[r2SCAN] ZnCu₃Zr₈ (P4/mmm, No. 123): formation energy = -0.14 eV per atom
[r2SCAN+U] VAgP₂O₇ (P2₁/c, No. 14): formation energy = -2.26 eV per atom
[r2SCAN+rVV10] AmKSiS₄ (P2₁, No. 4): formation energy = -1.50 eV per atom
[r2SCAN] Pr₂H₂SeS (P-3m1, No. 164): formation energy = -1.71 eV per atom
[r2SCAN+rVV10] AuHgKS₂ (P2/c, No. 13): formation energy = -0.58 eV per atom
[r2SCAN+rVV10] Cs3Ag3Ta2S8 (C2): formation energy = -1.09 eV per atom
[r2SCAN+rVV10] Ba9As4S15 (R3m): formation energy = -1.71 eV per atom
[r2SCAN] NaCeBe2H8 (R-3): formation energy = -0.36 eV per atom
[r2SCAN+U] Nb₃MoP₆O₂₄ (R3, No. 146): formation energy = -2.66 eV per atom
[r2SCAN+rVV10] RbHg5Cl11 (C2/m): formation energy = -1.04 eV per atom
[r2SCAN] CaCo3As2 (C2/m): formation energy = -0.42 eV per atom
[r2SCAN] UPa₂K₃N₆ (C2/m, No. 12): formation energy = -1.35 eV per atom
[r2SCAN] TiWCo4 (F-43m): formation energy = -0.02 eV per atom
[r2SCAN+rVV10] C₇H₇NO₃ (P-1, No. 2): formation energy = -0.34 eV per atom
[r2SCAN] Hg₂U (P6/mmm, No. 191): formation energy = -0.12 eV per atom; vs expt.: formation enthalpy = -3.9 kcal/mol
[r2SCAN] cubic inverse Heusler SnRhMn₂ (F-43m, No. 216): formation energy = -0.32 eV per atom
[r2SCAN+rVV10] RuCuBr₆ (C2/m, No. 12): formation energy = -0.37 eV per atom
[r2SCAN+rVV10] C₁₆H₁₁F₃N₂O₃ (P-1, No. 2): formation energy = -0.29 eV per atom
[r2SCAN] Cu₃CoLa₄ (P4/mmm, No. 123): formation energy = -0.07 eV per atom
[r2SCAN+U+rVV10] Cu₂MoO₇Se (P2₁/c, No. 14): formation energy = -1.23 eV per atom
[r2SCAN] GaIr₆Ru (P4/mmm, No. 123): formation energy = -0.11 eV per atom
[r2SCAN] NiPt6In (P4/mmm): formation energy = -0.24 eV per atom
[r2SCAN] RhNb₆C₄ (Cmcm, No. 63): formation energy = -0.62 eV per atom
[r2SCAN] Sn₃Pd₄MgCa₂ (P-4m2, No. 115): formation energy = -0.71 eV per atom